Calculated properties

MoO2I2 on C2H5/Mo(110) at a precoverage of 3.6 C2H5/nm², 1.12 nm² cell | rev-vdW-DF2 | net Bader charge of the adsorbate: -2.27 e | ΔΦ_ads: 0.68 eV | highest harmonic wavenumber of the adsorbate: 521 cm⁻¹